First-principles data

Crystal; Space group; System; Functional; Remark; Substitution energy E_sub [eV]
NaLiNb₂Br₁₂; Pc, No. 7; sulfur incorporated on the bromine sublattice (site 4 of 12), 1 in 24; DFT-LDA; doubtful: it includes the strain energy of another functional's geometry; 2.20
SnSiO₄; P4̄2₁m, No. 113; indium incorporated on the tin sublattice, 1 in 4; PET-OMat-S (machine-learned potential); -; 1.74
Sc₆NiTe₂; P31m, No. 157; bromine incorporated on the tellurium sublattice, 1 in 6; PET-OMat-S (machine-learned potential); -; 1.06
Na₂SO₄-V; -; chlorine incorporated on the oxygen sublattice, 1 in 16; PW91; doubtful: it includes the strain energy of another functional's geometry; 2.96